DFT results

At the PBEsol level, a (10-10)-oriented surface of L11 CuNi (3.6 Å thick film) shows a density of electronic states g(E) within roughly 0.2 eV on either side of the Fermi level of 1.341 states/eV per atom, a spin polarization near the Fermi level of -68.04 % and a maximum site-projected spin moment of 0.586 μB.
At the PBE level, a (11-20)-oriented surface of trigonal dititanium carbide in R-3m (7.7 Å thick film) shows a density of electronic states g(E) within roughly 0.2 eV on either side of the Fermi level of 1.048 states/eV per atom.
According to PBEsol, a (110)-oriented surface of Al2NiRu in P4/mmm (12.6 Å thick film) has a density of electronic states g(E) within roughly 0.2 eV on either side of the Fermi level of 0.478 states/eV per atom.
At the vdW-DF-C09 level, a two-dimensional structure of VLuS6 in Pm (1L nanosheet) shows a density of electronic states g(E) within roughly 0.2 eV on either side of the Fermi level of 0.286 states/eV per atom.
According to rev-vdW-DF2, a two-dimensional structure of Janus PtSSe in P3m1 (thickness of 4 layers) (remark: doubtful) has a density of electronic states g(E) within roughly 0.2 eV on either side of the Fermi level of 0.144 states/eV per atom.
At the PBEsol level, the (110) surface of TaNbRu2 in P4/mmm (8.5 Å film) shows a density of electronic states g(E) within roughly 0.2 eV on either side of the Fermi level of 0.978 states/eV per atom.
At the LDA level, NbTa2Ge6 in C222 shows a density of electronic states g(E) within roughly 0.2 eV on either side of the Fermi level of 0.390 states/eV per atom.
At the r2SCAN level, a (11-20)-oriented surface of AuScGe in P6_3mc (6.5 Å thick film) shows a density of electronic states g(E) within roughly 0.2 eV on either side of the Fermi level of 0.359 states/eV per atom.
According to PBEsol, the (0001) surface of SnGe in R-3m (21.2 Å film, hydrogen-capped) (remark: doubtful) has a density of electronic states g(E) within roughly 0.2 eV on either side of the Fermi level of 0.028 states/eV per atom.
According to r2SCAN, the (110) surface of CrB-type YGe in Cmcm (12.0 Å film) has a density of electronic states g(E) within roughly 0.2 eV on either side of the Fermi level of 0.588 states/eV per atom.
At the PBE level, a (11-20) film of BiSb (about 9 Å thick, with Pb for the outermost Sb) shows a density of electronic states g(E) within roughly 0.2 eV on either side of the Fermi level of 0.629 states/eV per atom.
According to PBEsol, a (0001)-oriented surface of D019 InTi3 (9.5 Å thick film) has a density of electronic states g(E) within roughly 0.2 eV on either side of the Fermi level of 1.677 states/eV per atom.
According to PBEsol, a (100)-oriented surface of TiAl3-type Ga3Ta (9.5 Å thick film) has a density of electronic states g(E) within roughly 0.2 eV on either side of the Fermi level of 0.430 states/eV per atom.
At the PBE level, a (111)-oriented film of Ir3Sc (thickness ≈ 9 Å, Li substituted for the outermost Sc) shows a density of electronic states g(E) within roughly 0.2 eV on either side of the Fermi level of 0.987 states/eV per atom.
At the LDA level, a (001)-oriented surface of TiTa2C3 in Immm (9.3 Å thick film) shows a density of electronic states g(E) within roughly 0.2 eV on either side of the Fermi level of 0.351 states/eV per atom.
At the PBE level, a (010)-oriented surface of ZrYbSi2 in Amm2 (6.1 Å thick film) shows a density of electronic states g(E) within roughly 0.2 eV on either side of the Fermi level of 0.832 states/eV per atom.
According to PBE, a (001)-oriented surface of W2Al in Fmmm (6.5 Å thick film) has a density of electronic states g(E) within roughly 0.2 eV on either side of the Fermi level of 1.186 states/eV per atom.
According to PBE, a (100)-oriented surface of PdRuGe2 in P2_1 (9.7 Å thick film) has a density of electronic states g(E) within roughly 0.2 eV on either side of the Fermi level of 0.332 states/eV per atom.
According to r2SCAN+SOC, ordered TaMoAs0.5P1.5 in Cm has a density of electronic states g(E) within roughly 0.2 eV on either side of the Fermi level of 0.289 states/eV per atom.
According to r2SCAN, a (100)-oriented surface of MnP-type palladium monosilicide (5.6 Å thick film) has a density of electronic states g(E) within roughly 0.2 eV on either side of the Fermi level of 0.429 states/eV per atom.
According to LDA, α-titanium has a density of electronic states g(E) within roughly 0.2 eV on either side of the Fermi level of 1.067 states/eV per atom and a mean magnitude of the group velocity on the Fermi surface of 2.546 10⁵ m/s.
At the PBE level, a (0001)-oriented surface of hcp cadmium metal in P6_3/mmc (10.6 Å thick film) (remark: doubtful: the k-mesh, or the interpolation on it, may be too coarse) shows a density of electronic states g(E) within roughly 0.2 eV on either side of the Fermi level of 0.316 states/eV per atom.
According to PBE, a (010)-oriented surface of LiBC5 in Amm2 (3.8 Å thick film) has a density of electronic states g(E) within roughly 0.2 eV on either side of the Fermi level of 0.172 states/eV per atom.
At the PBE+D4 level, the (100) surface of CaN2 in I4/mmm (7.1 Å film) shows a density of electronic states g(E) within roughly 0.2 eV on either side of the Fermi level of 0.406 states/eV per atom.